Simulation summary

- AgZn$_2$InS$_4$ (No. 121), (1 1 0) slab: DFT (r2SCAN) surface energy 0.49 J/m2
- Sc2Hf2TaSi3 (Cmcm), (111) surface: DFT (PBEsol) surface energy 1.98 J/m2